HSE06 gives substitutional Cl (ClSi) in diamond cubic Si (Fd$\bar{3}$m) (charge 0, spin 1/2, about C1 symmetry, nucleus: Cl with 1 Si at 2.15 Å, part of the defect, 3.02 Å from the atom with the most spin) (remark: may be spin-contaminated; the isotropic part lacks core polarization; in a test radical the isotropic part was over 25% off the all-electron value) a ³⁵Cl A-tensor eigenvalue with the smallest absolute value of 8.79 MHz, a principal component of A(³⁵Cl) with the second-largest magnitude of 16.1 MHz and a ³⁵Cl HFC tensor principal component (largest in magnitude) of 30.9 MHz.